DFT results

Compound, Symmetry, Case, Functional, Calculated largest gap near EF [eV], Calculated E_gap (HOMO-LUMO) [eV]
ordered W0.5Mo0.5Se0.5Te1.5, P3m1, "substitutional Nb impurity at the Mo site, substitution level 1/4", GGA-PBE, 0.455, 0.000